Simulation summary

1. a Ga dangling bond (backed by three As) near the interface of HfO2 on GaAs(110), 1.0 Å into the GaAs from interface 2, the lower (110) face of GaAs against HfO2, total charge +1, reaction: Ga-H + H in a bond of the channel → bare Ga + H2: HISS (remark: one path at one site in one model; the bonds that change differ from those named; not checked against measurements) ΔE of the initial state vs. lone neutral DB, free H$_{2}$ and one hole at E$_{VBM}$(GaAs) -1.63 eV, transition-state energy relative to an isolated neutral dangling bond, gas-phase H$_{2}$ and a hole at the valence-band maximum of GaAs -0.32 eV, ΔE of the final state (reference: dangling bond alone at q = 0, free H$_{2}$, one hole at the GaAs VBM) -1.16 eV